Computed values

Q: What does GGA-PBEsol give for Ba2AgLiTe2F2 (space group P-4m2) (+6.75% shear strain between [001] and [100])?
A: The optical transition energy (median) is 4.782 eV, the total energy per atom referenced to zero strain is 10.00 meV per atom and the τ$_{shear}$ is 1.990 GPa.

Task: estimate the r²SCAN result for YGeTaO$_{6}$ (space group P312, #149) (ε$_{biax}$ = -2% in the (0001) plane).
Answer: optical transition energy (median) 9.719 eV, total energy per atom referenced to zero strain 11.63 meV per atom and mean biaxial stress (tension positive) -7.485 GPa

Task: estimate the TASK result for Rb$_{3}$ReO$_{4}$ (space group Imm2, #44) (under uniaxial strain of +2.4% in the [001] direction).
Answer: optical transition energy (median) 9.113 eV

Task: estimate the rev-vdW-DF2 result for SbN$_{9}$ (space group R$\bar{3}$, #148) (at a pressure of 1 GPa).
Answer: optical transition energy (median) 5.071 eV

Task: estimate the r2SCAN+D3(BJ) result for LuCl$_{3}$ (space group Pmmn, #59).
Answer: optical transition energy (median) 9.364 eV

Q: What does GGA-PBEsol give for SrN$_{6}$ (space group P2$_{1}$/m, #11) (under uniaxial strain of +1.5% in the [100] direction)?
A: The optical transition energy (median) is 5.684 eV, the total energy per atom referenced to zero strain is 0.495 meV per atom and the stress along the uniaxial loading direction (positive for tension) is 0.909 GPa.

Task: estimate the MS-B86bl result for LiNbO3-type ZnGeO$_{3}$ (ε$_{biax}$ = -2.4% in the (11$\bar{2}$0) plane).
Answer: optical transition energy (median) 9.741 eV, total energy per atom referenced to zero strain 15.04 meV per atom and mean biaxial stress (tension positive) -9.212 GPa

Q: What does mBJ give for SiO2 (space group P6322)?
A: The optical transition energy (median) is 17.69 eV.

Task: estimate the HSE06+BSE result for HfZr$_{2}$S$_{4}$Se$_{2}$ (space group P$\bar{3}$m1, #164).
Answer: optical transition energy (median) 3.564 eV

Task: estimate the revTPSS result for BaZn2As2 (space group P-3m1).
Answer: optical transition energy (median) 3.079 eV

Q: What does r²SCAN give for MgCu$_{2}$F$_{8}$ (space group I422, #97)?
A: The optical transition energy (median) is 4.042 eV.

Q: What does r2SCAN+D3(BJ) give for MgAl$_{2}$SnO$_{6}$ (space group P$\bar{3}$m1, #164)?
A: The optical transition energy (median) is 10.77 eV.